compound, symmetry, system, theory, remark, result
PbCaZr2O6, P4/mmm, -, PBE, doubtful, hole effective mass m_h* harmonically averaged over directions 1.867 m₀
CsBa2PI2, P-6m2, -, LDA, -, polycrystalline shear modulus in the Voigt-Reuss-Hill approximation 12.20 GPa; VRH Young's modulus 31.60 GPa; c11 37.02 GPa; c12 20.44 GPa; c13 16.93 GPa
Ga3N2As, P3m1, "biaxial ε_∥ = -0.5%, (0001) plane", r²SCAN, -, average volume per atom 15 A^3/atom
WZrSe4, P-6m2, -, LDA, doubtful: it includes the strain energy of another functional's geometry, E_f -0.8 eV atom⁻¹
La4Y2O9, R3, -, PBE, -, electron band mass 1.15 m₀
Cd5MgS6, Cm, -, GLLB-SC, -, electron band mass 0.20 m₀
BaSrZr2O6, R3m, -, MACE-MPA-0 (machine-learned potential), -, average volume per atom 15 A^3/atom
SnSi5C6, R3, "+1.6% equibiaxial strain in (0001), other strain components zero", HSE06@PBE, -, calculated lowest direct bandgap 3.742 eV
AlB5As6, P-62m, -, optB86b-vdW, -, calculated band gap 0.3 eV
MnCoPtNi5, Pmmm, "biaxial ε_∥ = -1.5%, (001) plane", optB88-vdW, -, magnetic moment per atom 1.0 Bohr magnetons per atom
FeSe, -, two-dimensional crystal, LDA, doubtful, electron work function 4.3 eV
KSbS2, C2/c, +3.38% shear strain between [001] and [010], PBEsol, -, hole effective mass m_h* harmonically averaged over directions 0.829 m₀; strain energy E_s 0.657 meV atom⁻¹; shear stress τ 0.217 GPa
RuWNiAl, F-43m, -, PBEsol, doubtful: the cell is unstable against strain in DFT, c11 180.5 GPa; c12 278.4 GPa; c44 139.8 GPa
GeWO5, Amm2, -, r²SCAN, -, density of states N(E) averaged over approximately E_F ± 0.2 eV 0.107 states/eV per atom
Ge2SSe, P4/mmm, -, PET-OMat-S (machine-learned potential), -, average volume per atom 22 A^3/atom
BeBrCl, Ima2, "ε_[001] = +2%, uniaxial", r²SCAN+D3(BJ), -, electron band mass 0.55 m₀